First-principles data

crystal & symmetry & system & functional & remark & result \\
\hline
Ru(0001)-p(2×2)-O (θ = 1/4, hcp sites) & - & surface Ru atom (bonded to O and 9 Ru, and to I of the adsorbate; 1.1 Å below the adsorbate-free surface's top heavy atom; one of 3 alike) beside intact adsorbed HfI4, surface coverage 0.99 nm⁻² & PBEsol ΔSCF on r2SCAN+rVV10 geometries & its lab check passed, but had no case like this; partly dissociated, with a bond stretched by over 18%; a bond of the surface opens & Ru 3d5/2 core-level binding energy relative to EF (calibrated against one experimental peak) 280.10 eV; ruthenium 3d5/2 core-electron binding energy shift (ΔCEBE) from the same level in the substrate 0.10 eV \\
GaAs & F-43m & Si_As at the ISF on the (111) plane, charge state -1, relative to its bulk site on the lower-energy side of the polar fault & r2SCAN (VASP) & not checked against measurements; uncertain by about 0.005 eV from the potential step across the fault & relative defect energy ΔE at a hexagonal (h) site 0.4 Å from the fault mid-plane towards the anion-polar face 0.024 eV; relative energy of the site with local hexagonal stacking 2.9 Å from the fault midplane on the cation-face side 0.017 eV; site energy at 3.7 Å from the fault center toward the anion face (cubic stacking) 0.007 eV; site energy at 10.2 Å from the fault center toward the anion face (cubic stacking) -0.001 eV \\
amorphous InGaZnO4 (cooled at 3 K/ps) & - & Ga atom (neighbours O at 1.85, 1.86, 1.86 and 1.87 Å; nearest metal Zn at 2.99 Å), defect-free, quenched sample 8 & r2SCAN & not checked against measurements; a learned potential made the glass & Ga 1s binding energy shift in the initial-state approximation, relative to the Ga mean in the pristine film 0.00 eV \\
Chevrel-phase NaMo6Se8 & - & at the r2SCAN equilibrium geometry & r2SCAN + Boltzmann transport with a constant mean free path & this method missed its lab check & weak-field ordinary Hall coefficient at 295 K with the magnetic field along the a axis 12.4 ×10⁻¹⁰ m³/C; ordinary Hall coefficient R0 in the low-field limit (T = 295 K, H ∥ c, negative for electrons) 4.91 ×10⁻¹⁰ m³/C; low-field ordinary Hall constant at 295 K, averaged over field directions (positive if hole-like) 9.89 ×10⁻¹⁰ m³/C \\
cluster of 5 Ag atoms on the bare TaC(100) surface & - & unreacted with the surface & PBEsol & the same calculation in r2SCAN+rVV10 missed its lab check & energy of the heaped or upright form less the flat-lying form 0.02 eV \\
gaseous Si(O)Me2 & - & name: dimethyloxosilicon & binary-encounter-Bethe (BEB) theory on Hartree-Fock orbitals with an ωB97M-V threshold & not checked against measurements & total electron-impact ionization cross section at 70 eV 9.95 Å²; total electron-impact ionization cross section at 100 eV 9.78 Å²; total electron-impact ionization cross section at 200 eV 7.85 Å²; total electron-impact ionization cross section at 500 eV 4.63 Å²; total electron-impact ionization cross section at 1000 eV 2.81 Å² \\
the gas-phase ligand exchange WH2Cp2 + AlCl3 → WH2CpCl + AlCpCl2 & - & - & ωB97M-V on a saddle from the learned potential OrbMol-v2 & not checked against measurements; DFT didn't confirm this saddle & ΔEel(separated reactants → TS) for step 2 of 2 on the singlet potential energy surface 108.4 kJ mol⁻¹ \\
gas-phase reaction Al(N(CH3)2)2(dmap) → AlH(N(CH3)2)(dmap) + CH3NCH2 & - & dmap: 1-dimethylamino-2-propoxide & ωB97M(2)//PBE0-D3(BJ) & not checked against measurements & 298 K enthalpy of reaction 160.5 kJ mol⁻¹ \\
Si(001)-(2×1) with no spectator adsorbates around the reaction site & - & reaction H* + H* → H2(g) (recombinative desorption) at neighbouring atoms of two dimers in one row (Si-H and Sn-H), surface cell area 2.36 nm² & rev-vdW-DF2//r2SCAN+rVV10 & r2SCAN+rVV10 missed its lab check on barriers; a state with two lone dangling bonds may have a lower, spin-polarized form & activation energy 1.15 eV; Eb,rev referenced to the adsorbed products 0.33 eV \\
AlSb & - & zinc replacing aluminum, charge state -1, free-carrier scattering neglected, defect concentration 1 × 10²⁰ cm⁻³ & HSE06 (partly with r2SCAN force constants) + T-matrix and Boltzmann transport & the same calculation in r2SCAN missed its lab check on dopants that give free carriers; the defect's scattering is probably a little low & κL at 200 K 59.2 W/m·K; κL at 400 K 32.1 W/m·K; κL at 600 K 21.5 W/m·K \\
amorphous Al2O3 film on amorphous InGa3Zn2O8 & - & Zn atom (bonded to 4 O at 1.87 to 2.26 Å; 2.3 Å from the defect's centre; 0.8 Å into the amorphous InGa3Zn2O8 from the interface) at a Ga vacancy with added 2 H (charge -1; 2.4 Å into the amorphous InGa3Zn2O8 from the interface) in a stack & PBEsol ΔSCF on HSE06 geometries & atoms' shifts narrowly missed their lab check; one small model of the interface; includes a wider rearrangement of the stack & ΔEB(Zn 2p) referenced to the average line position inside the a-InGa3Zn2O8 layer without the defect 0.10 eV; Zn 2p core-level shift in the initial-state approximation, relative to the average for atoms inside the amorphous InGa3Zn2O8 in the absence of the defect -0.07 eV; Zn 2p binding energy shift arising from final-state effects, relative to the average line inside the amorphous InGa3Zn2O8 in the absence of the defect 0.17 eV \\
MoCl4/Mo(110) adsorption system & - & - & detailed balance with unit sticking on rev-vdW-DF2 & this method missed its lab check on binding energies; some starts fell apart, so it may be short-lived & log10 of the desorption rate constant in s⁻¹ at 200 °C -42.1; log10 of the desorption rate constant in s⁻¹ at 300 °C -31.6; log10 of the desorption rate constant in s⁻¹ at 400 °C -24.3 \\
gaseous V(vinyl)Cl2 & - & name: dichloro(vinyl)vanadium & ωB97M-V//ωB97X-D3(BJ) & not checked against measurements & adiabatic EA (anion rearranges during geometry optimization) 2.29 eV \\
N on O's site in amorphous Ga2O3 & - & at an O site originally bonded to Ga at 1.84 Å, Ga at 1.84 Å, Ga at 1.91 Å & HISS & a learned potential made the glass; not checked against measurements, and a related check on crystals missed; a single hole may be bound too weakly; one site in one model; may include the glass's own relaxation & U_eff 1.11 eV \\
CdTe & - & interstitial hydrogen, charge +1, C3v symmetry, local vibrational mode: the 2nd highest of 2, a bend or wag of H across its bond to Te, 2-fold degenerate & r2SCAN & - & mode kinetic energy fraction on the defect H 0.96 \\
[Al(C4H4O4)(H2O)5]⁺ in aqueous solution & - & octahedral, singlet, ligand bound by 1 carboxyl O; ligand, in any protonation state: succinate & B3LYP-D4/C-PCM with no outer waters & - & O–H bond length of the H with the most positive partial charge 0.972 Å; zero point energy EZP 555.2 kJ mol⁻¹; CN_Al 6 \\